DFT results

Crystal	Symmetry	Case	Functional	Result
monoclinic CsGaTeSe	C2/c, monoclinic	-	DFT-r2SCAN	crystal density 4.63 g/cm3; energy above the lowest-energy combination of other phases -14 meV per atom; atomisation energy per atom 3.13 eV atom⁻¹
Na4B3C21	Amm2	-	DFT-r2SCAN	incompressibility 128 GPa
high-pressure delta-V₂O₅	-	(201) facet	r2SCAN+U+rVV10	E_surf 0.71 J/m^2
monoclinic AgAlP₂S₆	P2₁, monoclinic	-	r2SCAN+rVV10	net spin moment 0.00 μ_B/atom
monoclinic Ni₄B₃	P2₁/c, monoclinic	(010) facet, non-spin-polarized	DFT-r2SCAN	E_surf 2.26 J/m^2
LaLuB2O6	P-1	-	DFT-r2SCAN	incompressibility 165 GPa
tetragonal GeSe₂	P4₂/nmc, tetragonal	-	the study of doping limits (r2SCAN+rVV10, against HSE06's band edges)	p-type doping limit above the VBM -0.65 eV
trigonal CaMg₄Bi₂Te₂	P3̄m1, trigonal	-	DFT-HSE06	computed E_gap 1.66 eV